Formula & Case & Method & Remark & Result \\
\hline
MoOCl$_{3}$* + H* -> MoOCl$_{2}$* + HCl* on Mo (110) & - & rev-vdW-DF2 & this method puts whole depositions too far uphill & reaction energy with each species adsorbed separately 2.13 eV \\
elementary step CH$_{3}$OH* → CH$_{3}$O* + H* on EtCp-covered Ru(0001) (1.3 EtCp nm⁻²) & 1.59 nm² cell & r2SCAN+rVV10//rev-vdW-DF2 & not checked against measurements & reaction energy with each species adsorbed separately -0.74 eV \\
methyl-functionalized amorphous SiO$_{2}$ (model of SiOCH) with 2.8 Si-CH$_{3}$/nm² and 1.4 OH/nm² & reaction [C4H12NSi]* + Ru(chd)(CO)3 → [C4H12NSi]Ru(chd)(CO)2* + CO (Ru(chd)(CO)3 = tricarbonyl(1,3-cyclohexadiene)ruthenium) at a full inhibitor layer of bis(dimethylamino)dimethylsilane (bound by SiMe2(NMe2)2 + H* → SiC4H12N* + C2H7N; 0.7 per nm²), 1.45 nm² cell & rev-vdW-DF2//r2SCAN+rVV10 & not checked against measurements; one patch of a glass that a learned potential made; the slab may have a lower form & E(adsorbed products) − E(separated reactants) 0.71 eV; overall reaction energy, separated reactants to separated products 0.82 eV \\